Ca4 O10 Ti3 (I4/mmm), pressure: 5 GPa / DFT (r2SCAN) / average electron effective mass 0.62 m0
Br2 Cl4 Se1 Tl2 (I4/mmm), under biaxial strain of -3% in the (001) plane / DFT (LDA) / average electron effective mass 0.55 m0